Computed values

With HSE06, we obtain for the (100) surface of cubic perovskite CsHgF3 [Pm-3m] (ending in CsF over HgF2, from the bulk band edges) an EA of 3.68 eV. With r²SCAN, we obtain for a (001)-oriented surface of double perovskite NaNd2IrO6 (0.5 O (out of 2 O) termination above NdO, NdO, 2 O, NaIr, 2 O, NdO, NdO, 2 O and NaIr, from the bulk band edges) (remark: 4f levels left out) an EA of 4.46 eV. Calculations on a (11-20)-oriented surface of ZnAlPSe [R3m] (ZnAlPSe termination above ZnAlPSe, from the bulk band edges) with HSE06 yield an EA of 3.34 eV. With r²SCAN+U, we obtain for the (110) surface of BaNiPdO4 [Imma] (ending in half a plane of Ba over 2 O, from the bulk band edges) an EA of 2.49 eV. With r²SCAN, we obtain for a (1-10)-oriented surface of Cu4Mo5O17 [P-1] (O termination above Cu, O and 2 O, from the bulk band edges) an EA of 5.17 eV. With HSE06, we obtain for a (111)-oriented surface of ZrPtSn [F-43m] (Sn termination above Pt, from the bulk band edges) an EA of 3.38 eV. With r²SCAN+U, we obtain for a (021)-oriented surface of Rb2UF6 [Cmcm] (F termination above Rb and 2 F, from the bulk band edges) an EA of 2.69 eV. Calculations on a (101)-oriented surface of Bi4Ta2O11 [P-1] (2 O (out of BiO2) termination above Bi (out of BiO2) and Bi, from the bulk band edges) with HSE06 yield an EA of 2.20 eV. Calculations on the (010) surface of α'-Sr2SiO4 [Pnma] (ending in O over Sr2SiO2, from the bulk band edges) with r²SCAN yield an EA of 0.35 eV. With r²SCAN, we obtain for a (001)-oriented surface of Na2TmWO4(PO4) [Ibca] (2 O termination above W, from the bulk band edges) (remark: 4f levels left out) an EA of 2.60 eV. Calculations on a (110)-oriented surface of ordered Cd0.875Zn0.125Te [F-43m] (Te termination above Cd4Te2, from the bulk band edges) with r²SCAN+rVV10 yield an EA of 4.30 eV. Calculations on a (111)-oriented surface of Heusler Ru2CrGe (Ru termination above Cr, from the bulk band edges) with HSE06 yield an EA of 3.56 eV. With HSE06, we obtain for a (100)-oriented surface of ordered Hg0.125Cd0.875Te [F-43m] (half a plane of Cd termination above 4 Te, from the bulk band edges) an EA of 4.17 eV. With HSE06, we obtain for a (001)-oriented surface of InTa3O9 [P2_1/m] (2 O termination above In, from the bulk band edges) an EA of 3.85 eV. Calculations on the (001) surface of α-Ga4GeO8 [C2/m] (ending in O over Ga, from the bulk band edges) with r²SCAN yield an EA of 5.24 eV. With HSE06, we obtain for the (101) surface of Ba2Zn3As2O2 [I4/mmm] (ending in half a plane of ZnO over As, from the bulk band edges) an EA of 3.21 eV. Calculations on a (10-10)-oriented surface of SrRhTeO6 [P312] (half a plane of SrO2 termination above Te, from the bulk band edges) with HSE06 yield an EA of 3.97 eV. With r²SCAN, we obtain for a (101)-oriented surface of Ti2Pt2GaSb [I-42d] (half a plane of Pt termination above TiSb, Pt and TiGa, from the bulk band edges) an EA of 3.66 eV. Calculations on a (0001)-oriented surface of Ba5Nb4O15 [P-3m1] (Ba termination above 3 O, from the bulk band edges) with HSE06 yield an EA of 1.78 eV. With HSE06, we obtain for a (102)-oriented surface of LaAgOS [P4/nmm] (AgO termination above S, from the bulk band edges) an EA of 2.80 eV. With r²SCAN, we obtain for the (11-20) surface of LiNbO3-type MgTiO3 [R3c] (ending in O over O and O, from the bulk band edges) an EA of 3.76 eV. Calculations on a (011)-oriented surface of Sr2Cr3O8 [P-1] (O termination above O and SrCr, from the bulk band edges) with HSE06 yield an EA of 3.54 eV. Calculations on a (10-1)-oriented surface of RbVP2S7 [C2] (P termination above S, from the bulk band edges) with r²SCAN+rVV10 yield an EA of 4.72 eV. Calculations on a (100)-oriented surface of ZnInVF6 [C2] (half a plane of F termination above half a plane of F and F, from the bulk band edges) with r²SCAN+U yield an EA of 4.42 eV. With r²SCAN, we obtain for a (111)-oriented surface of CdAl4O7 [C2/c] (O termination above Cd, Al and O, from the bulk band edges) an EA of 3.76 eV. Calculations on the (0001) surface of BaAl2O4 [P6322] (ending in BaO over Al, from the bulk band edges) with HSE06 yield an EA of 0.50 eV. Calculations on a (110)-oriented surface of B1 AlN (AlN termination above AlN, from the bulk band edges) with r²SCAN yield an EA of -0.01 eV. As measured, AlN (phase not stated) has an electron affinity of 1.9 eV (clean surface, approximate). With r²SCAN+rVV10, we obtain for a (010)-oriented surface of Cs2ZnBr4 [Pnma] (Br termination above Cs2ZnBr2, from the bulk band edges) an EA of 2.31 eV. With r²SCAN+U, we obtain for a (102)-oriented surface of Ca2FeO3Cl [P4/nmm] (O termination above Fe, Ca, O and O, from the bulk band edges) an EA of 2.01 eV. Calculations on the (100) surface of CuAu-ordered InGaP2 [P-4m2] (ending in InP over GaP, from the bulk band edges) with HSE06 yield an EA of 3.65 eV. Calculations on the (100) surface of Cs3SmP2S8 [P21/c] (ending in Cs over S, from the bulk band edges) with r²SCAN+rVV10 (remark: 4f levels left out) yield an EA of 2.02 eV. With r²SCAN, we obtain for the (012) surface of BaC2O4 [P-1] (ending in 2 O over O, from the bulk band edges) an EA of 2.96 eV.